Calculated properties

* clean tungsten (110) surface, reaction Hf(NMe2)4 → C8H23HfN4* + H* (by C-H scission; Hf(NMe2)4 = tetrakis(dimethylamido)hafnium) at a full inhibitor layer of butyltrihydroxysilane (bound by Si(nBu)(OH)3 → SiC4H11O3* + ½ H2; 5.4 per nm²), less one molecule per cell,, in-plane cell area 1.48 nm²: r2SCAN+rVV10 (remark: not checked against measurements; from a constrained structure, not a true saddle; the reference layer relaxed to a lower form) saddle-point energy relative to the isolated reactants 4.25 eV, activation barrier from the adsorbed state 4.87 eV, ΔETS, inhibited minus uninhibited surface, each at its best site 7.87 eV
* non-crystalline SiO2 with 4.1 surface OH groups per square nanometer, reaction O-H* + Mo(MeCp)(CO)2(NO) → O-Mo(CO)2(NO)* + MeCpH (Mo(MeCp)(CO)2(NO) = dicarbonyl(methylcyclopentadienyl)(nitrosyl)molybdenum) at a full inhibitor layer of (dimethylamino)trimethylsilane (bound by SiMe3(NMe2) + H* → SiC3H9* + C2H7N; 2.8 per nm²), 1.45 nm² supercell, gas pressure 10 Pa: transition-state theory on ωB97M-V//r2SCAN+rVV10 (remark: not checked against measurements; a higher saddle may lie on the way; a structure isn't fully relaxed; from a constrained structure, not a true saddle; one patch of a glass that a learned potential made; the slab has a lower form; with estimated vibrations) log10(net TOF / s⁻¹) at 150 °C, without competing reactions -39.5, log10(net TOF / s⁻¹) at 250 °C, without competing reactions -32.2, log10(net TOF / s⁻¹) at 350 °C, without competing reactions -27.2
* hydroxylated wurtzite ZnO(0001), with 5.6 bridging OH per nm², reaction O-H* + Hf(NMe2)4 → O-Hf(NMe2)3* + HNMe2 (Hf(NMe2)4 = tetrakis(dimethylamido)hafnium) at a full inhibitor layer of aniline (bound by aniline + OH* → C6H6N* + H2O; 4.9 per nm²), 1.44 nm² cell, gas at 10 Pa: transition-state theory on r2SCAN+rVV10 (remark: not checked against measurements; from a constrained structure, not a true saddle; the final products' energy is unknown; the polar slab has an unscreened field; with estimated vibrations) log10(net TOF / s⁻¹) at 150 °C, without competing reactions -77.3, log10(net TOF / s⁻¹) at 250 °C, without competing reactions -64.0, log10(net TOF / s⁻¹) at 350 °C, without competing reactions -54.9
* clean copper (111) surface, reaction [C5H7O2]* + Ru(tmm)(CO)3 → [C5H7O2]Ru(tmm)(CO)2* + CO (Ru(tmm)(CO)3 = tricarbonyl(trimethylenemethane)ruthenium) at a full inhibitor layer of acetylacetone (enol) (bound by Hacac → C5H7O2* + ½ H2; 2.7 per nm²), 1.48 nm² supercell, gas pressure 10 Pa: transition-state theory on optB88-vdW//r2SCAN+rVV10 (remark: not checked against measurements; from a constrained structure, not a true saddle; the final products' energy is unknown; with estimated vibrations) log10(net TOF / s⁻¹) at 150 °C, without competing reactions -19.1, log10(net TOF / s⁻¹) at 250 °C, without competing reactions -15.7, log10(net TOF / s⁻¹) at 350 °C, without competing reactions -13.3
* non-crystalline Al2O3 with 7.2 surface OH groups per square nanometer, reaction O-H* + MoO2(acac)2 → O-MoO2(acac)* + Hacac (MoO2(acac)2 = bis(acetylacetonato)dioxomolybdenum) at a full inhibitor layer of acetylacetone (enol) (bound by Hacac + OH* → C5H7O2* + H2O; 3.6 per nm²), in-plane cell area 1.11 nm²: r2SCAN+rVV10 (remark: one patch of a glass that a learned potential made; the slab has a lower form) transition-state H-O distance of the reacting pairs, shorter of the two 0.98 Å, longer reacting H–O bond distance at the saddle point 1.74 Å, transition-state Mo···O separation, minimum of 3 reacting pairs 2.17 Å, longest reacting Mo–O distance at the TS (of 3) 2.86 Å
* amorphous Si3N4 with 4.3 F and 4.3 NH per nm², reaction Mo(PhEt)2 → Mo(PhEt)* + PhEt (Mo(PhEt)2 = bis(ethylbenzene)molybdenum), 1.16 nm² cell, gas at 10 Pa: transition-state theory on HSE06-D3(BJ)//r2SCAN+rVV10 (remark: r2SCAN+rVV10 missed its lab check on sticking probabilities; a lower path may exist; an upper limit; crowded by its periodic images; from a constrained structure, not a true saddle; its edge-sharing tetrahedra may be unusually reactive; one patch of a glass that a learned potential made; the slab has a lower form; with estimated vibrations) Arrhenius parameter Ea for the rate constant from the adsorbed state at 250 °C 2.08 eV, base-10 logarithm of the unimolecular rate constant from the adsorbed state in s⁻¹ at 250 °C -9.0
* hydroxylated monoclinic ZrO2(-111), with 4.5 bridging OH per nm², carrying the product of O-H* + Mo(NMe2)4 → O-Mo(NMe2)3* + HNMe2, reaction Mo(NMe2)3* + H2 → MoH(NMe2)2* + HNMe2 (with further changes of bonds), 1.33 nm² supercell, gas pressure 10 Pa: transition-state theory on HSE06-D3(BJ)//r2SCAN+rVV10 (remark: not checked against measurements; a barrierless path may exist; the precursor's own reaction is doubtful) lg of the reactive collision probability at the surface at 250 °C -9.8
* a-WO3 with 4.1 OH/nm² (W native oxide model), reaction [C4H9O3P]H* + HfCl4 → [C4H9O3P]HfCl3* + HCl at a full inhibitor layer of butylphosphonic acid (bound by BuPO3H2 + OH* → PC4H10O3* + H2O; 1.4 per nm²), 1.46 nm² supercell, gas pressure 10 Pa: transition-state theory on HSE06-D3(BJ)//r2SCAN+rVV10 (remark: not checked against measurements; an unconfirmed saddle; one patch of a glass that a learned potential made; with estimated vibrations) Arrhenius parameter Ea for the rate constant from the adsorbed state at 250 °C 0.46 eV, base-10 logarithm of the unimolecular rate constant from the adsorbed state in s⁻¹ at 250 °C 8.6, lg of the reactive collision probability at the surface at 250 °C 0.0
* AlN(0001), with NH2 on three in four of the top Al atoms and NH3 on the rest, carrying the product of N-H* + MoCp2H2 → N-MoH2(C5H5)* + CpH, reaction MoH2(C5H5)* + H2 → MoH3* + CpH, in-plane cell area 1.00 nm²: rev-vdW-DF2//r2SCAN+rVV10 (remark: not checked against measurements; a higher saddle may lie on the way; a spin crossing wasn't calculated; the polar slab has an unscreened field; the precursor's own reaction is doubtful) activation barrier from the adsorbed state 1.22 eV, saddle-point energy relative to the isolated reactants 1.14 eV
* wurtzite CoO(0001) with 5.7 bridging OH per nm² (a model of cobalt's native oxide), reaction O-H* + Hf(NMe2)4 → O-Hf(NMe2)3* + HNMe2 (Hf(NMe2)4 = tetrakis(dimethylamido)hafnium) at a full inhibitor layer of (dimethylamino)trimethylsilane (bound by SiMe3(NMe2) + H* → SiC3H9* + C2H7N; 2.8 per nm²), less one molecule per cell,, 1.40 nm² cell: r2SCAN+rVV10 reacting H···N separation at the transition state 1.39 Å, reacting Hf···O separation at the transition state 2.13 Å, transition-state O···H separation, minimum of 3 reacting pairs 0.99 Å, longest reacting O–H distance at the TS (of 3) 1.71 Å, reacting Hf···N separation at the transition state 2.28 Å
* non-crystalline HfO2 with 6.7 surface OH groups per square nanometer, reaction Hf(NO3)4 → Hf(NO3)3* + NO3* at a full inhibitor layer of (dimethylamino)trimethylsilane (bound by SiMe3(NMe2) + H* → SiC3H9* + C2H7N; 2.5 per nm²), less one molecule per cell,, in-plane cell area 1.19 nm²: r2SCAN+rVV10 (remark: not checked against measurements; one patch of a glass that a learned potential made) saddle-point energy relative to the isolated reactants -1.89 eV, activation barrier from the adsorbed state 0.39 eV, ΔETS, inhibited minus uninhibited surface, each at its best site 0.39 eV, reaction energy to the adsorbed products, relative to the separated reactants -2.27 eV
* bare WC(0001) with W termination, reaction Mo(CO)6 → Mo(CO)5* + CO*, 0.88 nm² supercell, gas pressure 10 Pa: transition-state theory on rev-vdW-DF2//r2SCAN+rVV10 (remark: this method missed its lab check on sticking probabilities; a lower path may exist; with estimated vibrations) base-10 logarithm of the unimolecular rate constant from the adsorbed state in s⁻¹ at 250 °C -29.3
* bare Pt(111), reaction C4H9S* + H2O → BuSH + OH* at a full inhibitor layer of butanethiol (bound by BuSH → C4H9S* + ½ H2; 5.4 per nm²), 1.67 nm² cell, gas at 10 Pa: transition-state theory on r2SCAN+rVV10 (remark: this method missed its lab check on layers' densities and losses; the reference surface relaxed to a lower form) Arrhenius parameter Ea for the rate constant from the adsorbed state at 250 °C 1.82 eV, log10 of the forward prefactor in s⁻¹ at 250 °C, with the adsorbed state as the initial state 12.1, base-10 logarithm of the unimolecular rate constant from the adsorbed state in s⁻¹ at 250 °C -5.5, log10 kr (reverse reaction, kr in s⁻¹) at 250 °C 12.5, lg of the reactive collision probability at the surface at 250 °C -19.2
* clean TiN(100), reaction [C3H7O]* + MoO2Cl2 → Cl* + [C3H7O]MoO2Cl at a full inhibitor layer of isopropanol (bound by iPrOH → C3H7O* + ½ H2; 5.0 per nm²), less one molecule per cell,, 1.78 nm² supercell, gas pressure 10 Pa: transition-state theory on rev-vdW-DF2//r2SCAN+rVV10 (remark: not checked against measurements; with estimated vibrations) Arrhenius parameter Ea for the rate constant from the adsorbed state at 400 °C 0.53 eV, base-10 logarithm of the unimolecular rate constant from the adsorbed state in s⁻¹ at 400 °C 9.3, lg of the reactive collision probability at the surface at 400 °C -1.3
* bare Mo(110), (tert-butylimido)tris(dimethylamido)tantalum adsorbed on a full inhibitor layer of (dimethylamino)trimethylsilane (bound by SiMe3(NMe2) → SiC5H14N* + ½ H2; 2.0 per nm²), less one molecule per cell,, 1.54 nm² cell: r2SCAN+rVV10 shortest N–Mo distance between the molecule and the surface (N in the molecule, Mo in the surface) 2.28 Å, shortest Ta–Mo distance between the molecule and the surface (Ta in the molecule, Mo in the surface) 2.95 Å, precursor Ta height relative to the top of the undisturbed layer (highest heavy atom) -2.1 Å, net Bader charge of the adsorbed molecule -0.52 e
* Si(100)-(2×1), with one H on each dimer atom, reaction Si-H* + Ru(tmm)(CO)3 → Si-Ru(CO)3(tmm·H)* (Ru(tmm)(CO)3 = tricarbonyl(trimethylenemethane)ruthenium), 1.18 nm² cell, gas at 10 Pa: transition-state theory on HSE06-D3(BJ)//r2SCAN+rVV10 (remark: r2SCAN+rVV10 missed its lab check on sticking probabilities; from a constrained structure, not a true saddle; with estimated vibrations) log10 kr (reverse reaction, kr in s⁻¹) at 250 °C -11.5, lg of the reactive collision probability at the surface at 250 °C -14.1
* clean TiC(100), bis(ethylcyclopentadienyl)ruthenium adsorbed on a full inhibitor layer of butanethiol (bound by BuSH → C4H9S* + H*; 2.5 per nm²), less one molecule per cell,, in-plane cell area 1.21 nm²: optB88-vdW//r2SCAN+rVV10 (remark: not checked against measurements) energy change on adsorption of the intact molecule (negative if bound) -1.40 eV
* clean ruthenium (0001) surface, reaction [C6H17N2Si]* + Ru(acac)3 → acac* + [C6H17N2Si]Ru(acac)2* (Ru(acac)3 = tris(acetylacetonato)ruthenium) at a full inhibitor layer of bis(dimethylamino)dimethylsilane (bound by SiMe2(NMe2)2 → SiC6H17N2* + ½ H2; 1.9 per nm²), 1.57 nm² supercell, gas pressure 10 Pa: transition-state theory on r2SCAN+rVV10 (remark: not checked against measurements; from a constrained structure, not a true saddle; with estimated vibrations) log10 of the forward prefactor in s⁻¹ at 250 °C, with the adsorbed state as the initial state 8.6, base-10 logarithm of the unimolecular rate constant from the adsorbed state in s⁻¹ at 250 °C -20.5
* amorphous MoO3 with 4.1 OH per nm² (a model of molybdenum's native oxide), reaction [C4H9S]* + Ru(tmm)(CO)3 → [C4H9S]Ru(tmm)(CO)2* + CO (Ru(tmm)(CO)3 = tricarbonyl(trimethylenemethane)ruthenium) at a full inhibitor layer of butanethiol (bound by BuSH + OH* → C4H9S* + H2O; 4.1 per nm²), less one molecule per cell,, 1.46 nm² cell: HSE06-D3(BJ)//r2SCAN+rVV10 (remark: not checked against measurements; from a constrained structure, not a true saddle; one patch of a glass that a learned potential made) saddle-point energy relative to the isolated reactants 1.23 eV, activation barrier from the adsorbed state 1.94 eV
* Si0.5Ge0.5(100) carrying OH on the Si and H on the Ge of each dimer, alternately on either side of the row, reaction Ge-H* + Ru(tmm)(CO)3 → Ge-Ru(CO)3(tmm·H)* (Ru(tmm)(CO)3 = tricarbonyl(trimethylenemethane)ruthenium) at a full inhibitor layer of (dimethylamino)trimethylsilane (bound by SiMe3(NMe2) + H* → SiC3H9* + C2H7N; 3.3 per nm²), 1.22 nm² supercell, gas pressure 10 Pa: transition-state theory on HSE06-D3(BJ)//r2SCAN+rVV10 (remark: not checked against measurements; a structure isn't fully relaxed; from a constrained structure, not a true saddle; one random arrangement of the alloy; with estimated vibrations) Arrhenius parameter Ea for the rate constant from the adsorbed state at 250 °C 4.56 eV, base-10 logarithm of the unimolecular rate constant from the adsorbed state in s⁻¹ at 250 °C -31.1, lg of the reactive collision probability at the surface at 250 °C -45.1
* amorphous Ta2O5 with 4.7 OH per nm², reaction C2H5O* + H2 → EtOH + H* at a full inhibitor layer of ethanol (bound by EtOH + OH* → C2H5O* + H2O; 4.7 per nm²), 1.27 nm² cell: ωB97M-V//r2SCAN+rVV10 (remark: r2SCAN+rVV10 missed its lab check on layers' densities and losses; one patch of a glass that a learned potential made; the slab has a lower form) reaction energy to the adsorbed products, relative to the separated reactants 1.28 eV, ΔE_rxn (separated reactants → separated products) 1.95 eV, product desorption energy 0.67 eV